Calculated properties

[EAM (force field)] Ni4Au [C2/m]: bulk modulus = 145 GPa
[r²SCAN] SrAgO2 [C2/m], gold incorporated on the silver sublattice (10-fold site), 1/6 substitution: substitution energy = 0.07 eV
[PBEsol] LiFeHf2O6 [R3]: magnetic moment = 0.50 μB/atom
[r²SCAN] Ir4Sn3Pb [Imm2]: density of states within about 0.4 eV of the Fermi level = 0.416 states/eV per atom, energy of mixing from IrSn and IrPb in the P63/mmc structure = 2.107 meV/atom
[PET-MAD-S 1.6 (machine-learned potential)] Ag2HgI4 [I-42m]: formation energy = -0.47 eV/atom
[PBEsol] FeN2 [Pnnm]: magnetic moment = 0.02 μB/atom
[SevenNet-l3i5 (machine-learned potential)] MgPSe3, free-standing 2D crystal: formation energy = -0.61 eV/atom
[r2SCAN+SOC] BaAg4Sb2 [P4_2/mnm]: volume = 24.3 Å³/atom
[DD-RSH-CAM] Ca2NCl [P6_3/mmc], neutral vacant nitrogen site, cell size N_atoms = 32 (remark: doubtful): net spin moment of the cell = 0.500 μB, largest spin moment on one atom = 0.021 μB
[PBEsol+DMFT] SrNi4O8 [R-3m], hafnium incorporated on the nickel sublattice (site 1 of 2), 1/8 substitution: largest lasting moment of a d shell in the paramagnet = 1.541 μB, largest instantaneous moment of a d shell = 1.698 μB
[HSE06+D3(BJ)] InSbCl6 [P312], neutral vacant chlorine site, cell size N_atoms = 24: calculated gap between filled and empty levels = 1.296 eV, net spin moment of the cell = 1 μB, largest spin moment on one atom = 0.262 μB
[r²SCAN] In4AlP2As3 [Imm2]: calculated widest gap near the Fermi level = 0.800 eV, calculated gap between filled and empty levels = 0.800 eV
[HSE06] MnFe3PtNi3 [P4mm], (110) surface, 5.5 Å film: magnetic moment = 2.11 μB/atom
[PBEsol+U] BiSbO4 [I41/a]: electron effective mass = 0.75 m_e
[PBEsol] KAsH [P1]: electron effective mass = 0.40 m_e
[r2SCAN+D4] MgBe2Zn2S5 [R3m], aluminum incorporated on the zinc sublattice (site 2 of 2), 1/6 substitution (remark: doubtful): net spin moment of the cell = 0.000 μB, largest spin moment on one atom = 0.000 μB